First-principles data

rubidium potassium thorium bromide (RbKThBr6) (space group P-31c) | r2SCAN+rVV10 | distance to the next valence band: 0.00 eV
TiP2O7 (space group C2/c) | DFT (r2SCAN) | distance to the next valence band: 0.00 eV
C3H7NO (space group P-1) | r2SCAN+rVV10 | distance to the next valence band: 0.24 eV
sodium bismuth indium oxide (Na2BiInO4) (space group P2/m) | DFT (r2SCAN) | distance to the next valence band: 1.57 eV
rubidium thallium indium chloride (RbTl2InCl6) (space group R-3) | r2SCAN+rVV10 | distance to the next valence band: 0.18 eV
cesium zinc arsenide (CsZnAs) (space group P-6m2) | r2SCAN+rVV10 | distance to the next valence band: 0.00 eV
Si(PO4)(OH) (space group C2/c) | DFT (r2SCAN) | distance to the next valence band: 0.41 eV
Rb4Sb2S5 (space group Cm) | r2SCAN+rVV10 | distance to the next valence band: 0.22 eV
sodium vanadium tungsten oxide (NaVWO6) (space group Cm) | DFT (r2SCAN) | distance to the next valence band: 0.06 eV
Ba2Zn(BO3)2 (space group R-3m) | DFT (r2SCAN) | distance to the next valence band: 0.20 eV
TlScGeCl6 (space group P312) | r2SCAN+rVV10 | distance to the next valence band: 1.05 eV
CsNa2Be6(BO3)5 (space group C2) | DFT (r2SCAN) | distance to the next valence band: 0.00 eV